Crystal & Case & Functional & Remark & ¹¹⁵In isotropic hyperfine coupling constant [MHz] & Smallest-magnitude eigenvalue of the In-115 hyperfine matrix [MHz] & ¹¹⁵In A-tensor principal value (middle by absolute value) [MHz] & Largest-magnitude principal value of the ¹¹⁵In hyperfine tensor [MHz] \\
\hline
amorphous InGaZnO4 (cooled at 270 K/ps) & In atom (neighbours O at 2.11, 2.16, 2.21 and 2.23 Å; nearest metal Zn at 2.86 Å; 3.44 Å from the defect) with the most spin in its sphere at an O vacancy holding one H (charge 0; as H on metal; the missing O was bonded to 1 In and 2 Ga; nearest metals Ga at 1.7 Å, Ga at 1.7 Å, Zn at 2.9 Å, In at 3.4 Å and Zn at 3.5 Å) & r2SCAN & not checked against measurements; a learned potential made the glass; this method's Ga and In couplings were 30 to 70% too small in two measured radicals; the isotropic part lacks core polarization; this form is never the stable one in HSE06 & 3724 & 3644 & 3648 & 3880 \\